First-principles data

Cs4CdSb4As10 [No. 5], (100)-oriented surface by r²SCAN+rVV10 (remark: perhaps lowered by a distortion) => surface energy σ 0.2 J m⁻²
RhPdBi6 [No. 59], (011)-oriented surface by r2SCAN => surface energy σ 0.6 J m⁻²
LiMnPd14S16 [Cm], (12-1) surface by r2SCAN => surface energy σ 0.9 J m⁻²
NaAlGeO4 [No. 33], (210)-oriented surface by r2SCAN => surface energy σ 1.1 J m⁻²